Within r²SCAN, an O atom (bonded to 3 In; to 3 In and 1 Zn without the defect; 1.86 Å from the defect) at an O vacancy holding two H (charge +2; as one H on metal and a hydroxyl; the missing O was bonded to 1 In, 1 Ga and 2 Zn; nearest metals Ga at 1.8 Å, Zn at 2.1 Å, In at 2.3 Å, Zn at 2.5 Å and Zn at 3.3 Å) in amorphous InGaZnO4 generated with a cooling rate of 270 K/ps (remark: such values missed their lab check; a learned potential made the glass) is found to have a ¹⁷O quadrupole coupling C_Q (eQV_zz/h) of 4.02 MHz and an asymmetry parameter η of the electric field gradient tensor of 0.51.